Simulation summary

## Cu$_{2}$InGaSe$_{4}$ (space group I$\bar{4}$, #82)
CHGNet 0.3.0 (machine-learned potential) results
volume: 24 Å³ per atom

## NbWSe$_{4}$ (space group P$\bar{6}$m2, #187), ε$_{biax}$ = -2.4% in the (0001) plane
PBE+D3(BJ) results
volume: 20 Å³ per atom

## Pb$_{3}$Ga$_{8}$ (space group Immm, #71)
r2SCAN+rVV10 results
volume: 22 Å³ per atom

## SrHfO$_{3}$ (strontium hafnate) (space group P4/mbm, #127), ε$_{biax}$ = -3% in the (110) plane
PET-OMAD-S (machine-learned potential) results
volume: 13 Å³ per atom

## Mg7S3Se2Te2 (space group Imm2)
DFT (PBE) results
volume: 27 Å³ per atom

## In$_{4}$GaAs$_{2}$Sb$_{3}$ (space group R3m, #160), ε$_{biax}$ = +2% in the (001) plane
DFT (PBE) results
volume: 33 Å³ per atom

## Sr$_{2}$ZrSnO$_{6}$ (space group P4/mmm, #123)
AM05 results
volume: 14 Å³ per atom

## TiSi3O8 (space group P-4m2), P-4m2 order
r2SCAN+D3(BJ)-ATM results
volume: 19 Å³ per atom

## MgZn2O3 (space group Cmc21), Cmc21 order with 44% unlike pairs
MACE-MPA-0+D3(BJ) (machine-learned potential) results
volume: 12 Å³ per atom

## HfMoO5 (space group I4mm)
DFT (PBEsol) results
volume: 19 Å³ per atom

## FeNiP (space group Pm, #6), ε$_{biax}$ = -2% in the (010) plane
DFT (PBE) results
volume: 11 Å³ per atom

## MnNiP (space group P-62m), +0.8% biaxial strain in the (10-10) plane
PET-OMat-S (machine-learned potential) results
volume: 11 Å³ per atom

## ψ-Au$_{3}$In$_{2}$
DFT (PBE) results
volume: 22 Å³ per atom

## GeSi$_{6}$ (space group R3m, #160), ε$_{biax}$ = -1% in the (0001) plane
MACE-MPA-0 (machine-learned potential) results
volume: 20 Å³ per atom

## V$_{3}$Sb$_{2}$ (space group R$\bar{3}$m, #166), ε$_{biax}$ = +2% in the (0001) plane
MACE-MPA-0 (machine-learned potential) results
volume: 18 Å³ per atom

## Pb2ZrTaO6 (space group P4/mmm), -2.25% biaxial strain in the (001) plane
DFT (PBEsol) results
volume: 13 Å³ per atom